Computed values

bare amorphous Al2O3 substrate, surface Al atom (bonded to 4 O, and to O of the adsorbate; 1.1 Å below the adsorbate-free surface's top heavy atom) beside intact adsorbed MeOH, surface coverage 0.90 nm⁻² | r2SCAN ΔSCF on r2SCAN+rVV10 geometries (remark: one small patch, and a learned potential made the glass; its calibration, in a metal, may not carry over; at best metastable, as a reacted form is lower) | EB(Al 2p3/2) (adsorbate-free surface E_vac = 0, calibrated to one experimental line) 80.43 eV